Calculated properties

Formula; System; Theory; Remark; Sliding barrier [meV per unit cell]; Sliding barrier per area [meV/Å²]
In₂S₃ bilayer of the α-In₂Se₃ type, fourfold faces on the outside, going from AbBcA BaCcB to AbBcA CbAaC stacking by sliding; under +4% biaxial strain, stacking listed bottom to top, anions in uppercase; LDA; "not checked against measurements; a change to the β form may be easier than sliding"; 33.10; 2.416